## gas-phase dissociative ionization e⁻ + BCl(OEt) → B(OEt)⁺ + Cl + 2 e⁻
CCSD(T)//ωB97X-D3(BJ) results
remark: not checked against measurements
thermochemical threshold energy at 0 K: 11.87 eV

## Pt3Ga (space group P4/mbm), geometry optimized at the r²SCAN level
r2SCAN + Boltzmann transport with a constant mean free path results
remark: this method missed its lab check; the mean Hall coefficient's sign depends on the scattering that is assumed; the bands' parts of the mean Hall coefficient nearly cancel, so unequal scattering could change even its sign
ordinary weak-field Hall coefficient at 295 K (negative if electron-like) (field along a): -2.33 ×10⁻¹⁰ m³/C
ordinary weak-field Hall coefficient at 295 K (negative if electron-like) (field along c): 0.318 ×10⁻¹⁰ m³/C
ordinary weak-field Hall coefficient at 295 K (negative if electron-like) (averaged over directions): -1.45 ×10⁻¹⁰ m³/C